Simulation summary

crystal	space group	theory	result
TiFe	Pm$\bar{3}$m	vdW-DF2	m$_{spin}$(Ti) 0.00 μB; m$_{spin}$(Fe) 0.00 μB
TiBr2	P-3m1	PBE+D3	m$_{spin}$(Ti) 1.26 μB
β-Ti$_{3}$Au	-	r2SCAN-L	m$_{spin}$(Ti) 0.00 μB
half-Heusler TiCoSb	F-43m	PBE+D3	m$_{spin}$(Ti) 0.00 μB; m$_{spin}$(Co) 0.00 μB
Na$_{2}$Ti$_{2}$Sb$_{2}$O	I4/mmm	BLYP	m$_{spin}$(Ti) 0.36 μB
tetragonal TiRh	-	DFT-LDA	m$_{spin}$(Ti) 0.00 μB
Ti5Si3	P63/mcm	r2SCAN+D3	m$_{spin}$(Ti) 0.00 μB
C14 Laves phase TiCr$_{2}$	-	rVV10	m$_{spin}$(Ti) 0.00 μB; m$_{spin}$(Cr) 0.00 μB
B19 TiPt	Pmma	PBE+D3	m$_{spin}$(Ti) 0.00 μB
gamma-titanium monoaluminide	-	revPBE	m$_{spin}$(Ti) 0.00 μB
titanium(III) oxybromide	Pmmn	r2SCAN+D3	m$_{spin}$(Ti) 0.65 μB
Ti$_{5}$Ge$_{3}$	P6$_{3}$/mcm	LAK	m$_{spin}$(Ti) 0.00 μB